Compound; System; Theory; Remark; Initial-state Bader charge of Ni (no core hole) [e]; Final-state partial charge on Ni from Bader analysis, including the charge of the core hole [e]
bare NiAl(110); "surface Ni atom (bonded to 6 Al and 4 Ni, and to Se of the adsorbate; level with the adsorbate-free surface's top heavy atom) beside intact adsorbed H2Se, coverage 1.08 per nm²"; r²SCAN on r²SCAN+rVV10 geometries; at best metastable, as a reacted form is lower; -1.32; -0.54